First-principles data

We ran r2SCAN on Sr2Cu3O5 (Cmmm) and found that its volume is 13.2 A^3/atom.